Ag2PbAsI (P3m1), +1.5% biaxial strain in the (0001) plane, other dimensions held by MACE-MPA-0 (machine-learned potential) (remark: without LO-TO splitting) → highest Γ-point phonon frequency 169 cm⁻¹
NaTaN2 (No. 166), +1.5% biaxial strain parallel to (0001) by DFT-PBEsol → atomic volume 12 Å³ per atom
Na2BiAsSnS6 (No. 143) by MACE-MPA-0 (machine-learned potential) → modulus of rigidity (Hill average) 9.78 GPa, E_VRH 26.15 GPa, elastic stiffness c11 59.80 GPa, elastic stiffness c12 26.24 GPa, elastic stiffness c13 11.20 GPa, elastic stiffness c33 36.40 GPa
PdNiSi2 (No. 26) by DFT-PBEsol (remark: doubtful: it includes the strain energy of another functional's geometry) → E_form -0.6 eV atom⁻¹
olivine-type LiMnAsO4, uniaxial strain ∥ [001]: +1% by DFT-PBE (remark: not the ground state) → conduction-band effective mass 0.42 m_0
MgCd3S2Se2 (No. 156) by DFT-PBEsol → conduction-band effective mass 0.11 m_0
TiBiFe2O6 (No. 146) by HSEsol → largest atomic spin magnetic moment 4.104 μ_B
TiO2-II (Pbcn), +1.6% uniaxial strain along [001] by DFT-PBEsol (remark: doubtful) → conduction-band effective mass 1.86 m_0 [measured: unstrained TiO2 (anatase, I41/amd): electron mass 1 m_e (approximate)]
B2 WMo by PET-OMat-S (machine-learned potential) → atomic volume 16 Å³ per atom
TiMoS4 (No. 187), -1.5% biaxial strain parallel to (0001) by GFN1-xTB (tight binding) (remark: doubtful: it relaxed to a cell whose proportions differ from the given one's by over 8%) → atomic volume 17 Å³ per atom
Ca2MgPbGe2 (P-4m2), P-4m2 order with 67% unlike pairs by r²SCAN+SOC → calculated energy gap 0.0 eV
In3PSb2 (No. 44), uniaxial strain ∥ [100]: -1.5% by DFT-PBEsol → longest Sb bond length in the first coordination shell 2.821 Å, average transverse strain 0.415 %